Na3TbTm2Te6 (space group C2/m); r²SCAN+rVV10; E(VB) − E(VB−1) 0.00 eV
NaBi3O4Cl2 (space group Amm2); r2SCAN; E(VB) − E(VB−1) 0.18 eV